DFT results

| Compound | System | Method | Remark | Result |
|---|---|---|---|---|
| dissociation of adsorbed CH3OH into CH2OH* and H* on Ru(0001) carrying 0.6 p-cymene per nm² | 1.59 nm² cell, cymene: p-cymene | rev-vdW-DF2 | this method missed its lab check on clean surfaces' barriers; any barrier to entering the layer is left out | apparent activation barrier, referenced to the gas-phase reactant -0.01 eV |
| bond-breaking step CH3OH* → CH3O* + hydrogen adatom on rhodium (211) with a preadsorbed CO density of 9.4 nm⁻² | 1.07 nm² surface supercell | optB88-vdW//rev-vdW-DF2 | the same calculation in rev-vdW-DF2 missed its lab check on clean surfaces' barriers; the layer rearranges into a higher form than its reference, and a lower one may exist; any barrier to entering the layer is left out | apparent activation barrier, referenced to the gas-phase reactant 0.20 eV |
| elementary step AlI3* → AlI2* + I* on the I-precovered (6.4 per nm²) Al-terminated Al3Ti(110) surface | 1.4 nm² surface supercell | RPBE//rev-vdW-DF2 | the layer has a lower arrangement that the search missed; the surface itself rearranges; the layer rearranges into a higher form than its reference, and a lower one may exist; only an estimate, as no saddle converged | apparent activation barrier, referenced to the gas-phase reactant 3.64 eV; transition-state energy relative to that on the clean surface, both referenced to the gas phase 4.99 eV |
| reaction Cu(hfac)(cod)* → Cu(cod)* + hfac* on Al-terminated θ-CuAl2(001) precovered with 13.7 H per nm² | 1.83 nm² cell, cod: 1,5-cyclooctadiene, hfac: hexafluoroacetylacetonate | optB88-vdW//rev-vdW-DF2 | the same calculation in rev-vdW-DF2 missed its lab check on clean surfaces' barriers; the barrier may be too high, as the path starts above the reactants' lowest state; the saddle has no imaginary mode on a rigid slab; the surface itself rearranges; the layer rearranges into a higher form than its reference, and a lower one may exist; may include a further rebuilding of the surface; any barrier to entering the layer is left out | apparent activation barrier, referenced to the gas-phase reactant -2.88 eV |
| dissociation of Ir(acac)3* into Ir(acac)2* and acac* on Ir(211) with 5.5 preadsorbed H atoms per nm² | 1.82 nm² cell, acac: acetylacetonate | rev-vdW-DF2 | this method missed its lab check on clean surfaces' barriers; any barrier to entering the layer is left out; DFT didn't follow the whole path | apparent activation barrier, referenced to the gas-phase reactant -0.74 eV |
| I loss from adsorbed SiH2I2 to give SiH2I* and I* on the Co/Si termination of CoSi(100) after preadsorption of 3.4 CH2CHCH2/nm² | 1.17 nm² surface supercell | r²SCAN+rVV10//rev-vdW-DF2 | the same calculation in rev-vdW-DF2 missed its lab check on clean surfaces' barriers; the barrier may be too high, as the path starts above the reactants' lowest state; the layer rearranges into a higher form than its reference, and a lower one may exist; the slab's lower magnetic state isn't used | apparent activation barrier, referenced to the gas-phase reactant -1.11 eV; transition-state energy relative to that on the clean surface, both referenced to the gas phase 1.48 eV |
| splitting of Mo(CO)6* into Mo(CO)5* and CO* on the (321) face of molybdenum with preadsorbed oxygen at 10.8 × 10¹⁴ cm⁻² | 1.67 nm² surface supercell | rev-vdW-DF2 | this method missed its lab check on clean surfaces' barriers; the layer rearranges into a higher form than its reference, and a lower one may exist; any barrier to entering the layer is left out | apparent activation barrier, referenced to the gas-phase reactant -0.29 eV |
| reaction MoH2Cp2* → MoH2(Cp)* + (Cp)* on Si-terminated tetragonal MoSi2(112) precovered with 4.8 CH3 per nm² | 1.65 nm² surface supercell | RPBE//rev-vdW-DF2 | the surface itself rearranges; the layer rearranges into a higher form than its reference, and a lower one may exist; DFT didn't follow the whole path | apparent activation barrier, referenced to the gas-phase reactant 4.68 eV |
| the reaction Si2Cl6* → SiCl2SiCl3* + Cl* on Si-terminated IrSi(011) (axes b < a < c) precovered with 10.2 P per nm² | 1.57 nm² cell | RPBE//rev-vdW-DF2 | the saddle has no imaginary mode on a rigid slab; DFT didn't follow the whole path | apparent activation barrier, referenced to the gas-phase reactant 1.60 eV |
| the reaction SiH3N(CH3)2* → N(CH3)2* + SiH3* on Si-terminated tetragonal WSi2(112) precovered with 14.5 F per nm² | 1.24 nm² cell | optB88-vdW//rev-vdW-DF2 | the same calculation in rev-vdW-DF2 missed its lab check on clean surfaces' barriers; the layer has a lower arrangement that the search missed; the barrier may be too high, as the path starts above the reactants' lowest state; the surface itself rearranges; the layer rearranges into a higher form than its reference, and a lower one may exist; may include a further rebuilding of the surface | apparent activation barrier, referenced to the gas-phase reactant 1.79 eV; transition-state energy relative to that on the clean surface, both referenced to the gas phase 2.48 eV |
| SiH2Cl2* → SiHCl2* + H* over Si-terminated NbSi2(10-12) in the presence of 7.8 CH3O per nm² | 1.53 nm² surface supercell | rev-vdW-DF2 | this method missed its lab check on clean surfaces' barriers; the saddle has no imaginary mode on a rigid slab; the surface itself rearranges; the layer rearranges into a higher form than its reference, and a lower one may exist | apparent activation barrier, referenced to the gas-phase reactant 1.11 eV |
| reaction C2H6* → 2 CH3* on Al/Cu-terminated η2-CuAl(001) (axes b < c < a) | - | RPBE//rev-vdW-DF2 | - | apparent activation barrier, referenced to the gas-phase reactant 2.39 eV |